Computed values

Q: What does LDA + Landauer transport give for Mn_Al substitution at the Σ5 (210)[001] STGB in Cu3Au-type Al₃Sc (solute coverage 0.89 atoms/nm²) (remark: the same calculation in r2SCAN missed its lab check on pure metals' clean boundaries; what a magnetic solute adds depends strongly on the functional; may not be converged)?
A: The spin-resolved specific resistance (spin up) is 4.08 fΩ m² and the spin-down specific resistance is 3.63 fΩ m².

Q: What does G0W0 from r²SCAN give for free-standing monolayer InSe?
A: The computed E_g is 3.02 eV.